Simulation summary

crystal, system, method, remark, result
Al(Me-amd)(CH3) adsorbed on Cu(111), "Me-amd: N,N'-dimethylacetamidinate", rev-vdW-DF2, -, Bader charge on the adsorbate (net) 0.51 e; work function change upon adsorption at one adsorbate per 0.9 nm² -1.07 eV; highest-frequency harmonic mode of the adsorbate 3054 cm^-1
BCl3 adsorbed on the clean Cu2O(111) surface, molecularly adsorbed at 0.81 per nm², r2SCAN+rVV10, "the surface is metastable, as it has a lower form", "Bader charge on the adsorbate (net, positive for electron loss) 0.20 e; vacuum-level change caused by the adsorbate 0.14 eV"